Computed values

* Au4AgSn3 [Pmm2]: r2SCAN a 4.318 Å, unit-cell edge length b 5.656 Å, c lattice constant 7.277 Å, ρ 11.70 g/cc, mean distance to the closest neighbouring atom 2.812 Å, minimum first-shell distance around Ag 2.828 Å